{"compound": "stishovite (SiO2)", "method": "r²SCAN+D4", "remark": "doubtful: it includes the strain energy of another functional's geometry", "total energy with respect to the C2221 structure [meV per atom]": 88.57}
{"compound": "anatase-type SnO2", "method": "GGA-PBEsol", "total energy with respect to the C2221 structure [meV per atom]": -378.0}
{"compound": "ice VIII (H2O)", "method": "MACE-MPA-0+D3(BJ) (machine-learned potential)", "total energy with respect to the C2221 structure [meV per atom]": 22.52}
{"compound": "TaY3O7", "space_group": "Cmcm", "method": "GGA-PBEsol", "total energy with respect to the C2221 structure [meV per atom]": 2.73}